Computed values

* phosphorus substituting for nickel at the Σ5 (310)[001] symmetric tilt grain boundary in fluorite NiSi2, solute replacing Ni at 0.2 Å from the GB plane, coverage of 1 atom per 0.92 nm²: r²SCAN (remark: not checked against measurements) energy change on moving the solute from a substitutional site in bulk NiSi2 to the segregation site -1.75 eV